First-principles data

chalcopyrite ZnSiP2 (I-42d), temperature: 300, carriers: electrons, doping: 19 / AMSET in r2SCAN with spin-orbit coupling / Seebeck coefficient with 10¹⁹ electrons per cm³ at 300 K by AMSET -273 μV/K
tetragonal Cd3ZnTe4 (I-42m), temperature: 300, bands: hse06, carriers: electrons, doping: 19 / AMSET (r2SCAN's bands fitted to HSE06's, with spin-orbit coupling) / Seebeck coefficient with 10¹⁹ electrons per cm³ at 300 K by AMSET -79 μV/K
rhombohedral Zn3Al2Te6 (R3) / AMSET (r2SCAN's bands fitted to HSE06's, with spin-orbit coupling) / Seebeck coefficient with 10¹⁹ electrons per cm³ at 300 K by AMSET -419 μV/K / rate at which polar phonons scatter electrons in the pure crystal at 300 K 47.8 per ps / share of polar phonons in the pure crystal's scattering of electrons at 300 K 84 %
PtI2 (P21/c), temperature: 300, carriers: electrons, doping: 19 / AMSET in r2SCAN with spin-orbit coupling / Seebeck coefficient with 10¹⁹ electrons per cm³ at 300 K by AMSET -310 μV/K